Crystal & Symmetry & System & Theory & Result \\
\hline
W2V2SSe7 & P3m1 & on the lattice of W2Mo2SSe7 & PBEsol+DMFT & largest lasting moment of a d shell in the paramagnet 0.567 μB; largest instantaneous moment of a d shell 1.867 μB; mass enhancement of the quasiparticles 1.534 \\
nickel(II) metavanadate & C2/m, No. 12 & - & PBEsol+DMFT & largest lasting moment of a d shell in the paramagnet 1.769 μB; largest instantaneous moment of a d shell 1.844 μB \\
Fe8Sb3As & I4mm & - & PBEsol+DMFT & largest lasting moment of a d shell in the paramagnet 2.433 μB; largest instantaneous moment of a d shell 2.671 μB \\
Ba2Mn2FeCoP4 & C222 & - & PBEsol+DMFT & largest lasting moment of a d shell in the paramagnet 0.677 μB; largest instantaneous moment of a d shell 2.058 μB; mass enhancement of the quasiparticles 1.570 \\